Simulation summary

| compound | space group | system | method | result | lab value |
|---|---|---|---|---|---|
| Cs2SnCl2At2 | I4/mmm | - | PET-MAD-S 1.6 (machine-learned potential) | lowest optical phonon at the zone centre (negative if imaginary) -42.12 cm⁻¹ | - |
| V3FeN | Cmcm | - | MACE-MPA-0 (machine-learned potential) | lowest optical phonon at the zone centre (negative if imaginary) 86.97 cm⁻¹ | - |
| HfSiSe | P4/nmm | (100) in-plane biaxial strain of -1% | r²SCAN | lowest optical phonon at the zone centre (negative if imaginary) 94.88 cm⁻¹ | - |
| TaRuPt4 | F-43m | - | HSE06 | lowest optical phonon at the zone centre (negative if imaginary) -55.91 cm⁻¹ | - |
| AuCu5P | P4/mmm | - | PET-OMat-S (machine-learned potential) | lowest optical phonon at the zone centre (negative if imaginary) 83.73 cm⁻¹ | - |
| CoSnAl2 | Cmcm | - | MACE-MPA-0 (machine-learned potential) | lowest optical phonon at the zone centre (negative if imaginary) 80.19 cm⁻¹ | - |
| BaScP2O8 | P-3m1 | - | PBEsol | lowest optical phonon at the zone centre (negative if imaginary) 55.41 cm⁻¹ | - |
| Cs2UO2Cl4 | C2/m | +2.25% biaxial strain in the (001) plane, other dimensions held | r²SCAN+D4 | lowest optical phonon at the zone centre (negative if imaginary) 36.46 cm⁻¹; mean electronic relative permittivity 2.714; long-wavelength refractive index (mean over directions) 1.647 | unstrained Cs2UO2Cl4 (C2/m): refractive index 1.608 (at 589 nm, least principal value) |